First-principles data

r²SCAN+rVV10 run on EtCOOH adsorbed on amorphous SiO2 with 2.1 OSiMe3 and 2.1 OH per nm², undissociated, 0.69 molecules/nm² (remark: distant slab atoms move, so it may depend on the cell's size; one small patch, and a learned potential made the glass; the surface is metastable, as it has a lower form; at best metastable, as a reacted form is lower in r2SCAN+rVV10) finished: shortest O-H···O hydrogen bond length, from surface H to acceptor O = 1.77 Å, largest Δr(C–O) upon adsorption = -0.028 Å, largest Δr(O–H) upon adsorption = 0.014 Å